At the DFT (r2SCAN) level, a Ga atom (bonded to 4 O; 3.10 Å from the defect) at an O vacancy holding two H (charge +2; as one H on metal and a hydroxyl; the missing O was bonded to 2 Ga and 1 Zn; nearest metals Ga at 1.7 Å, Zn at 2.0 Å, Ga at 2.5 Å, Zn at 2.9 Å and Ga at 3.1 Å) in amorphous gallium zinc oxide with an atomic Ga:Zn ratio of 2:1 (remark: such values missed their lab check; a learned potential made the glass; includes a lasting rearrangement of the glass) shows a C_Q(⁷¹Ga) of 11.1 MHz and an electric field gradient asymmetry parameter of 0.80.

At the DFT (r2SCAN) level, a Ga atom (bonded to 4 O at 1.81 to 1.87 Å) in amorphous gallium zinc oxide with an atomic Ga:Zn ratio of 5:1 (defect-free, quenched sample 4) (remark: such values missed their lab check; a learned potential made the glass) shows a C_Q(⁷¹Ga) of 13.1 MHz and an electric field gradient asymmetry parameter of 0.51.

According to DFT (r2SCAN), a Ga atom (bonded to 4 O; to 5 O without the defect; 2.21 Å from the defect) at an O vacancy holding one H (charge +1; as H on metal; the missing O was bonded to 3 Ga; nearest metals Ga at 1.9 Å, Ga at 2.2 Å, Ga at 2.2 Å, Ga at 3.2 Å and Ga at 3.4 Å) in Ga2O3 in the amorphous phase (remark: such values missed their lab check; a learned potential made the glass) has a C_Q(⁷¹Ga) of -30.7 MHz and an electric field gradient asymmetry parameter of 0.58.

At the HSE06 on r2SCAN geometries level, a Ga atom (bonded to 4 O at 1.84 to 1.91 Å) in amorphous indium gallium oxide with an atomic In:Ga ratio of 1:2 (defect-free, quenched sample 4) (remark: such values missed their lab check; a learned potential made the glass) shows a C_Q(⁷¹Ga) of 19.6 MHz.

According to DFT (r2SCAN), a Ga atom (bonded to 4 O at 1.81 to 1.94 Å) in amorphous mixed oxide of indium, gallium and zinc in the atomic proportions 1:4:1 (defect-free, quenched sample 5) (remark: such values missed their lab check; a learned potential made the glass) has a C_Q(⁷¹Ga) of 17.5 MHz and an electric field gradient asymmetry parameter of 0.30.

According to LAK on r2SCAN geometries, a Ga atom (with a share of the trapped electrons; neighbours O at 1.86, 1.91 and 1.98 Å; nearest metal Ga at 2.38 Å; 5.47 Å from the defect) at interstitial H (charge -1; as a hydroxyl; nearest metals Ga at 2.6 Å, Ga at 2.6 Å, Ga at 2.8 Å, Ga at 2.8 Å and In at 3.0 Å) in amorphous In-Ga oxide (In:Ga = 1:5) (remark: such values missed their lab check; a learned potential made the glass; the structure isn't a minimum in HSE06; metals trap two of the electrons, and in HSE06 such forms are almost never as stable as charge +1; includes a lasting rearrangement of the glass) has a C_Q(⁷¹Ga) of 22.4 MHz and an electric field gradient asymmetry parameter of 0.46.

At the HSE06 on r2SCAN geometries level, a Ga atom (bonded to 4 O; 3.17 Å from the defect) at interstitial H (charge -1; as a hydroxyl; nearest metals Zn at 2.4 Å, Ga at 2.4 Å, Zn at 2.4 Å, Zn at 2.6 Å and Ga at 3.2 Å) in amorphous gallium zinc oxide with an atomic Ga:Zn ratio of 1:1 (remark: such values missed their lab check; a learned potential made the glass; metals trap two of the electrons; includes a lasting rearrangement of the glass) shows a C_Q(⁷¹Ga) of 16.9 MHz.